Calculated properties

r2SCAN gives Na₂SnS₂F₂ (R3̄m) a calculated Eg of 1.9 eV. r2SCAN predicts that Sc₇B₁₀S₂ (P3̄1m) has a total magnetic moment per atom of 0.0 Bohr magnetons per atom.